Calculated properties

At the r2SCAN level, Ru2Ir (C2/m, no. 12) shows a formation energy of -0.05 eV/atom.

According to r2SCAN, K3Ca2TcO6 (C2/m, no. 12) has an electrons per atom (filled shells, K 3p) of 5.9, a band centre from the valence band top (filled shells, K 3p) of -13.97 eV, an electrons per atom (filled shells, Tc 4d) of 4.6, a band centre from the valence band top (filled shells, Tc 4d) of -4.10 eV, an electrons per atom (filled shells, O 2p) of 5.2 and a band centre from the valence band top (filled shells, O 2p) of -3.02 eV.